Calculated properties

Task: estimate the optB88-vdW result for WPtAu [P4/nmm].
Answer: density of states N(E) averaged over approximately EF ± 0.2 eV 0.438 states/eV per atom